{"formula": "melt-quenched amorphous InGaZnO4 (quench rate 270 K/ps)", "case": "In atom (bonded to 5 O; 3.24 Å from the defect) at an O vacancy holding one H (charge +1; as H on metal; the missing O was bonded to 1 In and 2 Ga; nearest metals Ga at 1.8 Å, Ga at 2.0 Å, In at 2.5 Å, In at 3.2 Å and Zn at 3.2 Å)", "xc": "HSE06 on r2SCAN geometries", "remark": "such values missed their lab check, which had only other elements; a learned potential made the glass; includes a lasting rearrangement of the glass", "¹¹⁵In NQCC (C_Q) [MHz]": 329}
{"formula": "glassy In2O3", "case": "In atom (bonded to 6 O; to 5 O without the defect; 3.42 Å from the defect) at an O vacancy holding one H (charge +1; as H on metal; the missing O was bonded to 4 In; nearest metals In at 1.8 Å, In at 2.6 Å, In at 2.6 Å, In at 3.6 Å and In at 3.6 Å)", "xc": "DFT-r2SCAN", "remark": "such values missed their lab check, which had only other elements; a learned potential made the glass; includes a lasting rearrangement of the glass", "¹¹⁵In NQCC (C_Q) [MHz]": 345, "EFG asymmetry parameter η": 0.19}
{"formula": "a-InGaZnO (In:Ga:Zn = 4:2:3)", "case": "In atom (bonded to 6 O at 2.09 to 2.45 Å), melt-quench model no. 2, without defects", "xc": "DFT-r2SCAN", "remark": "such values missed their lab check, which had only other elements; a learned potential made the glass", "¹¹⁵In NQCC (C_Q) [MHz]": 203, "EFG asymmetry parameter η": 0.71}
{"formula": "a-InGaZnO (In:Ga:Zn = 5:1:3)", "case": "In atom (bonded to 6 O; 3.05 Å from the defect) at interstitial H (charge -1; as H on metal; nearest metals Zn at 1.7 Å, In at 2.0 Å, In at 3.0 Å, Zn at 3.1 Å and In at 3.5 Å)", "xc": "HSE06 on r2SCAN geometries", "remark": "such values missed their lab check, which had only other elements; a learned potential made the glass; usually not the lowest form at this charge", "¹¹⁵In NQCC (C_Q) [MHz]": 73}
{"formula": "a-InGaZnO (In:Ga:Zn = 3:1:1)", "case": "In atom (bonded to 4 O; to 5 O without the defect; 2.70 Å from the defect) at an O vacancy (charge +2; the missing O was bonded to 3 In and 1 Ga; nearest metals Ga at 2.1 Å, In at 2.5 Å, In at 2.5 Å, In at 2.7 Å and In at 3.3 Å)", "xc": "DFT-r2SCAN", "remark": "such values missed their lab check, which had only other elements; a learned potential made the glass", "¹¹⁵In NQCC (C_Q) [MHz]": 263, "EFG asymmetry parameter η": 0.40}
{"formula": "a-InGaZnO (In:Ga:Zn = 10:1:1)", "case": "In atom (with a share of the trapped electrons; neighbours O at 2.07, 2.08 and 2.20 Å; nearest metal Zn at 3.06 Å; 2.7 Å from the defect) at interstitial H (charge -1; as a hydroxyl; nearest metals In at 2.6 Å, In at 2.6 Å, In at 2.6 Å, In at 2.7 Å and In at 3.4 Å)", "xc": "DFT-r2SCAN", "remark": "such values missed their lab check, which had only other elements; a learned potential made the glass; it may ionize in a larger cell; metals trap two of the electrons, and in HSE06 such forms are almost never as stable as charge +1", "¹¹⁵In NQCC (C_Q) [MHz]": 245, "EFG asymmetry parameter η": 0.48}
{"formula": "a-InGaZnO (In:Ga:Zn = 2:1:1)", "case": "In atom (bonded to 5 O; 3.14 Å from the defect) at an O vacancy holding one H (charge -1; as H on metal; the missing O was bonded to 1 In, 1 Ga and 1 Zn; nearest metals In at 2.2 Å, In at 2.6 Å, Ga at 3.3 Å, Zn at 3.6 Å and Ga at 3.8 Å)", "xc": "HSE06 on r2SCAN geometries", "remark": "such values missed their lab check, which had only other elements; a learned potential made the glass; it may ionize in a larger cell; metals trap two of the electrons, and in HSE06 such forms are almost never as stable as charge +1; includes a lasting rearrangement of the glass", "¹¹⁵In NQCC (C_Q) [MHz]": 321}
{"formula": "amorphous In-Zn oxide (In:Zn = 1:1)", "case": "In atom (bonded to 6 O at 2.15 to 2.26 Å), defect-free, quenched sample 1", "xc": "r2SCAN with semicore states", "remark": "such values missed their lab check, which had only other elements; a learned potential made the glass", "¹¹⁵In NQCC (C_Q) [MHz]": -174}
{"formula": "a-InGaZnO (In:Ga:Zn = 3:1:2)", "case": "In atom (bonded to 5 O and 1 H; to 5 O without the defect; 2.29 Å from the defect) at an O vacancy holding one H (charge +1; as H on metal; the missing O was bonded to 4 In; nearest metals In at 2.0 Å, In at 2.3 Å, In at 2.4 Å, In at 2.4 Å and In at 3.4 Å)", "xc": "HSE06 on r2SCAN geometries", "remark": "such values missed their lab check, which had only other elements; a learned potential made the glass; the structure isn't a minimum in HSE06; includes a lasting rearrangement of the glass", "¹¹⁵In NQCC (C_Q) [MHz]": -180}